{"formula": "P substituting for Cu at the (211) twin boundary in θ-CuAl2", "case": "replacing copper 3.1 Å from the grain-boundary plane, one solute atom for every 0.74 nm²", "xc": "r²SCAN", "remark": "not checked against measurements", "segregation energy from a substitutional site in bulk CuAl2 (negative if bound) [eV]": 0.40}